Q: What does DD-PBE0 on HSE06 geometries give for a defect pair of a substitutional F impurity at the N site and a substitutional Li impurity at the Ga site in wurtzite GaN in P6_3mc, #186 (charge +1, spin 1/2, about Cs symmetry, nucleus: Ga with 4 N at 1.92 to 1.96 Å, 1.95 Å from the atom with the most spin, mean of 2 alike)?
A: The quadrupole coupling eQVzz/h of ⁶⁹Ga is 15.5 MHz and the net spin on the atom (in its Voronoi cell) is -0.006 electrons.

Q: What does RPBE give for CuZn in Pm-3m, #221 (under [100] uniaxial tensile stress) (remark: so low a stress is rough, and there may be a later peak)?
A: The true tensile stress (at 1% tensile strain) is 0.19 GPa, the true tensile stress (at 1.38% tensile strain) is 0.28 GPa, the true tensile stress (at 1.75% tensile strain) is 0.33 GPa, the true tensile stress (at 2.1% tensile strain) is 0.40 GPa, the true tensile stress (at 2.5% tensile strain) is 0.44 GPa and the true tensile stress (at 3.1% tensile strain) is 0.46 GPa.

Q: What does r2SCAN on r2SCAN+rVV10 geometries give for a surface N atom (bonded to 4 Ta, and to Si of the adsorbate; 0.3 Å above the adsorbate-free surface's top heavy atom) beside intact adsorbed Si2Cl6 on adsorbate-free cubic-phase TaN(100) with structural distortion (areal coverage of 0.65 per square nanometer) (remark: the thin slab distorts; the surface is metastable, as it has a lower form; partly dissociated, with a bond stretched by over 18%)?
A: The Bader charge of N (ground state) is -1.86 e and the Bader charge of N (with the core hole, counting its charge) is -1.53 e.

Task: estimate the ωB97M-V/SMD//B3LYP-D4 result for the second transition state in the aqueous oxidation of the Si-B bond of SiH2(OH)-BH3⁻ (a cluster model of boron-doped silicon) by H2SO5 (3 further explicit waters, etchant at 1 mol/L, its parts already together, multistep oxidation; at this point: Si-O forms and H transfer).
Answer: Si-B Wiberg bond order (bond to the leaving group) 0.36, intrinsic atomic orbital charge on the central Si 1.24 e, intrinsic atomic orbital charge on the leaving B -0.39 e and Si-O Wiberg bond order (forming bond) 0.29

Q: What does ωB97M-V/SMD//B3LYP-D4 with no outer waters give for the [TiCl(OH)(H2O)4]⁺ cation in water (spin-1/2 octahedral complex)?
A: The Wiberg bond order from Ti to Cl is 0.60, the Wiberg bond order from Ti to hydroxide is 1.00, the lowest Wiberg bond order from Ti to water is 0.25 and the highest Wiberg bond order from Ti to water is 0.34.

Q: What does HISS give for O on N's site next to a vacancy of N in β-Si3N4 in P63/m (on the N site with 3 Si neighbours at a mean 1.73 Å and the N site with 3 Si neighbours at a mean 1.74 Å, net spin 0 μB at charge +2 and 1 μB at charge +1, in a metastable form at charge +1) (remark: one charge is never the lowest (negative U); the pair isn't bound at some charges; this method missed its lab check)?
A: The transition level above valence band (+2/+1) is 3.65 eV and the transition level below conduction band (+2/+1) is 2.97 eV.

Task: estimate the r2SCAN+rVV10//rev-vdW-DF2 result for atomic F adsorbed on Al-terminated Al3Ta(110) precovered with 9.3 C per nm² (1.4 nm² cell) (remark: the same calculation in rev-vdW-DF2 missed its lab check on clean surfaces; the surface itself rearranges; the layer rearranges into a lower form than its reference; the search may have missed a lower arrangement of the layer; may include a further rebuilding of the surface).
Answer: adsorption energy (negative if bound) -6.88 eV and change in adsorption energy from the clean surface (positive if weaker) -1.46 eV

Task: estimate the G0W0@ωB97X-D3(BJ)//ωB97X-D3(BJ) result for gaseous FeCpMe(CO) (name: carbonyl(cyclopentadienyl)(methyl)iron) (remark: not checked against measurements).
Answer: binding energy of occupied level 13 (counted from the highest, with levels of like energy grouped) 13.0 eV, binding energy of occupied level 14 (counted from the highest, with levels of like energy grouped) 13.0 eV, binding energy of occupied level 15 (counted from the highest, with levels of like energy grouped) 13.0 eV, binding energy of occupied level 16 (counted from the highest, with levels of like energy grouped) 13.4 eV, binding energy of occupied level 17 (counted from the highest, with levels of like energy grouped) 13.8 eV and binding energy of occupied level 18 (counted from the highest, with levels of like energy grouped) 14.0 eV

Task: estimate the LAK on r2SCAN geometries result for an O atom (bonded to 2 In and 1 Ga at 1.84 to 2.13 Å) in non-crystalline In-Ga oxide of metal composition In:Ga = 2:1 (pristine structure from quench run 3) (remark: such values missed their lab check; a learned potential made the glass).
Answer: quadrupole coupling C_Q of ¹⁷O 2.82 MHz

Q: What does ωB97M-V/C-PCM//B3LYP-D4 give for H3PO4-induced splitting of ScF2(H2O)-OSc(OH)2(H2O) (Sc2O3 model cluster) at its Sc–O bond under aqueous conditions (3 additional explicit waters, etchant concentration 1 mol/L, via initial coordination of the entering group to the metal) (remark: this method missed its lab check; includes the metal's uptake of water; the metal may hold too few waters; forms with a further bridge, which can be much lower, were left out)?
A: The Gibbs energy of the reactant complex relative to the separated reactants (25 °C) is -123.6 kJ/mol, the Gibbs energy of the first transition state relative to the separated reactants (Sc-O forms, 25 °C) is -125.9 kJ/mol, the Gibbs energy of the first intermediate relative to the separated reactants (with the bond whole and a new group other than water on the metal, 25 °C) is -184.7 kJ/mol, the Gibbs energy of the second intermediate relative to the separated reactants (with the bond whole and a new group other than water on the metal, 25 °C) is -139.6 kJ/mol, the Gibbs energy of the third transition state relative to the separated reactants (Sc-O breaks, 25 °C) is -137.1 kJ/mol and the Gibbs energy of the product complex relative to the separated reactants (25 °C) is -137.6 kJ/mol.

Task: estimate the HSE result for a defect pair of a substitutional W impurity at the Hf site and a substitutional Y impurity at the Hf site in monoclinic HfO2 (charge 0, spin 1/2, about C1 symmetry, nucleus: O with 1 W at 2.11 Å and 3 Hf at 2.17 to 2.27 Å, 2.11 Å from the atom with the most spin).
Answer: principal ¹⁷O hyperfine value (smallest in size) 3.82 MHz, principal ¹⁷O hyperfine value (middle in size) 5.30 MHz, principal ¹⁷O hyperfine value (largest in size) -10.0 MHz and core-polarization part of the isotropic ¹⁷O hyperfine coupling 2.23 MHz

Q: What does r2SCAN ΔSCF on r2SCAN+rVV10 geometries give for a surface Ti atom (bonded to 5 O, and to F of the adsorbate; 1.7 Å below the adsorbate-free surface's top heavy atom; one of 2 alike) beside intact adsorbed SiF4 on (001)-oriented anatase TiO2 after surface hydroxylation (4.7 × 10¹⁴ terminal OH groups/cm²) (areal coverage of 0.78 per square nanometer) (remark: its lab check passed, but had no case like this; the real surface's full reconstruction is left out; its calibration, in a metal, may not carry over; less sure for a transition metal in a compound)?
A: The core-level Ti 2p3/2 binding energy (from the vacuum level of the adsorbate-free surface, calibrated to one measured line) is 463.61 eV.

Task: estimate the GGA-PBEsol result for an ordered alloy with titanium at a site fraction x = 1/16 on the copper sublattice of Cu in Fm-3m, #225 (neutral Im-3m Cu15Ti cell, [110] uniaxial tensile loading, all other stresses relaxed to zero) (remark: not checked against measurements; earlier instabilities weren't tested).
Answer: ideal tensile strength (first peak of the true stress) 4.78 GPa, engineering tensile strain at the peak stress 7.0 % and change in the ideal tensile strength from the pure host's -15.8 %

Q: What does r²SCAN give for the (110) surface of CaO in Fm-3m (15.2 Å slab, with a stepped cut in a cell of 4.79 × 6.78 Å, for the O atom 0.01 Å below the outermost atom)?
A: The Bader charge is -1.54 e and the shortest O-Ca distance is 2.241 Å.

Task: estimate the HSE result for Cr on Ga's site in β-Ga2O3 in C2/m (octahedral Ga site, charge +1, 2 unpaired electrons) (remark: its small supercell probably lowers the symmetry).
Answer: distance from Cr to O (the 4th nearest O) 1.96 Å, stretching force constant between Cr and O (the 4th nearest O) 3.6 eV/Å², distance from Cr to O (the 5th nearest O) 2.02 Å, stretching force constant between Cr and O (the 5th nearest O) 3.1 eV/Å², distance from Cr to O (the 6th nearest O) 2.02 Å and stretching force constant between Cr and O (the 6th nearest O) 2.6 eV/Å²

Q: What does RPBE on rescaled r2SCAN geometries give for one Cl atom captured by the Ir monovacancy in IrSi in Pnma, #62 (Cl with 4 Si and 1 Ir neighbors, incl. vacancy formation, μ_Cl from HCl with H2 released, μ_Ir from pure Ir) (remark: not checked against measurements)?
A: The solution energy (without zero-point energy) is 4.31 eV and the solution energy (with zero-point energy from r2SCAN) is 4.32 eV.